First-principles data

Crystal & Space group & System & Theory & Result \\
\hline
CsCl-type CsF & Pm-3m & - & r2SCAN0 & magnetic moment per atom 0.00 μB/atom \\
silver lead iodide (AgPbI$_{3}$) & C2/m & - & r2SCAN+rVV10 & bulk elastic modulus 18 GPa \\
LuThPt$_{2}$ intermetallic & Pnma & - & r²SCAN & volume per atom 22.6 Å^3/atom \\
TbMg$_{5}$ intermetallic & P6/mmm & without spin polarization & GGA-PBE & bulk elastic modulus 38 GPa \\
Cd$_{4}$GeS$_{6}$ & Cc & - & the Wannier-Mott model (on r2SCAN's masses and permittivity) & Wannier-Mott exciton binding energy 0.075 eV; Wannier exciton Bohr radius a$_{X}$ 17.1 angstrom \\
cesium manganese bromide (Cs$_{2}$MnBr$_{5}$) & P4/mmm & - & r2SCAN+U & magnetic moment per atom 0.00 μB/atom \\
barium strontium tantalum oxide (Ba$_{4}$Sr$_{2}$Ta$_{2}$O$_{11}$) & Amm2 & - & HSE06 & computed minimum direct band gap 4.69 eV; ρ 6.36 g/cm^3 \\
zinc manganese fluoride (ZnMnF$_{4}$) & P2/c & - & r2SCAN+U & ρ 4.49 g/cm^3; ΔE vs. competing phases 2 meV atom⁻¹ \\